When BaAl$_{2}$Mn$_{2}$O$_{8}$ (P-3) is calculated with r2SCAN, the electron effective mass is 4.76 electron masses.